First-principles data

film of LaSi on Ge(110) by r2SCAN meta-GGA -> interfacial energy -0.89 J/m²
film of VPt2 on 6H-SiC(000-1) by r2SCAN meta-GGA -> interfacial energy 1.10 J/m²
film of W on AlGaSb2(110) by r2SCAN meta-GGA -> interfacial energy 1.50 J/m²
film of Yb3Ge5 on ZnO(0001) by r2SCAN meta-GGA -> interfacial energy -2.99 J/m²
film of ScAs on CdS(0001) by r2SCAN meta-GGA -> interfacial energy -1.25 J/m²
film of TaCr2 on ZnTe(001) by r2SCAN meta-GGA -> interfacial energy 1.27 J/m²
Zr on BAs(110) by r2SCAN meta-GGA -> interfacial energy -1.27 J/m²
film of Sc5Si3 on Si(111), with interfacial F by r2SCAN meta-GGA -> interfacial energy -0.98 J/m²
YZn3 on c-BN(110) by r2SCAN meta-GGA -> interfacial energy 3.39 J/m²
film of Mo8P5 on Si(001) by r2SCAN meta-GGA -> interfacial energy 1.15 J/m²
film of Rh2P on SiGe(001) by r2SCAN meta-GGA -> interfacial energy 0.04 J/m²
film of Zr6FeAl2 on InAlAs2(001) by r2SCAN meta-GGA -> interfacial energy -0.35 J/m²
film of CoGa on c-BN(110) by r2SCAN meta-GGA -> interfacial energy 3.35 J/m²
film of ZrCr2 on c-BN(001) by r2SCAN meta-GGA -> interfacial energy 3.23 J/m²
TiRu on Ge(001) by r2SCAN meta-GGA -> interfacial energy 1.30 J/m²
ScAu on O-terminated diamond(110) by r2SCAN meta-GGA -> interfacial energy -3.15 J/m²